Formula	Space group	Case	Method	Result	measured
pucherite (BVO)	-	-	DFT (PBEsol)	min. optical phonon freq. at Γ (imag. as negative) 31.76 cm-1; mean clamped-ion dielectric constant 6.343; polarization-averaged long-wavelength refractive index 2.518	refractive index 2.5 (pucherite, orthorhombic, at 671 nm, middle principal value, lithium line)
LiBa2AgAs2	P-6m2	-	PET-OMAD-S+D3(BJ) (machine-learned potential)	Voigt–Reuss–Hill shear modulus 31.73 GPa; Young's modulus (Voigt–Reuss–Hill average) 77.39 GPa; elastic constant C<sub>11</sub> 101.4 GPa; elastic constant C<sub>12</sub> 26.40 GPa; elastic constant C<sub>13</sub> 28.85 GPa; elastic constant C<sub>33</sub> 56.70 GPa	-
AlB2-type BaGa2	P6/mmm	-	r2SCAN meta-GGA	crystal density 5.310 g/cm³; ⟨d<sub>NN</sub>⟩ 2.903 Å; average distance d<sub>avg</sub> from Ga to the 3 nearest atoms 2.546 Å	-
InPt<sub>2</sub>Zn	Pmm2	biaxial ε<sub>∥</sub> = +1%, (010) plane	rMS-RPBEl	electronic DOS in a window of about ±0.2 eV centered on the Fermi energy 0.269 states/eV per atom; Fermi velocity averaged over the Fermi surface 10.36 10⁵ m/s; E<sub>strained</sub> − E<sub>unstrained</sub> 2.429 meV/atom; average in-plane normal stress (+ tensile, − compressive) 2.300 GPa	-
rock-salt magnesium selenide	Fm-3m	+2.4% axial strain in the [001] direction	r2SCAN+D3(BJ)	min. optical phonon freq. at Γ (imag. as negative) 143.4 cm-1; mean clamped-ion dielectric constant 5.754; polarization-averaged long-wavelength refractive index 2.399; optical birefringence (extraordinary minus ordinary) 0.016	unstrained MgSe (halite type, Fm-3m): refractive index 2.48 (at 589 nm); unstrained MgSe (rock-salt, Fm-3m): electronic permittivity 5.95
ScAgSSe	Cm	-1% biaxial strain in the (010) plane	optPBE-vdW	E<sub>strained</sub> − E<sub>unstrained</sub> 1.540 meV/atom; average in-plane normal stress (+ tensile, − compressive) -1.087 GPa	-
NiAs-type CuSn	-	biaxial ε<sub>∥</sub> = +1%, (0001) plane	HSE06 hybrid DFT	electronic DOS in a window of about ±0.2 eV centered on the Fermi energy 0.266 states/eV per atom; Fermi velocity averaged over the Fermi surface 13.40 10⁵ m/s; E<sub>strained</sub> − E<sub>unstrained</sub> 2.154 meV/atom; average in-plane normal stress (+ tensile, − compressive) 1.794 GPa	-
ordered In<sub>0.5</sub>Al<sub>0.5</sub>P<sub>0.5</sub>Sb<sub>0.5</sub>	P-4m2	-	HSE06 hybrid DFT	computed minimum direct energy gap 0.866 eV	-
ordered Ga<sub>0.25</sub>Al<sub>0.75</sub>N	Cm	biaxial ε<sub>∥</sub> = -0.5%, (001) plane	r2SCAN meta-GGA	cell parameter a 11.38 Å; cell length b 3.110 Å; unit cell dimension c 5.418 Å; crystal density 4.056 g/cm³; ⟨d<sub>NN</sub>⟩ 1.889 Å; minimum first-shell distance around Ga 1.930 Å	-
ordered Sn<sub>0.25</sub>Ge<sub>0.75</sub>S<sub>2</sub>	C2/m	-	optB88-vdW	E<sub>f</sub> -0.4 eV per atom	-
cadmium telluride (CdTe)	-	+4.5% [001]/[110] shear strain	MN15	computed minimum direct energy gap 2.287 eV; E<sub>strained</sub> − E<sub>unstrained</sub> 3.915 meV/atom; shearing stress (τ) 0.816 GPa	unstrained CdTe (zincblende, F-43m): band gap 1.56 eV (300 K)
Fe2AlGe	P4/mmm	-	r2SCAN+SOC	magnetic moment per atom 0.1 Bohr magnetons per atom	-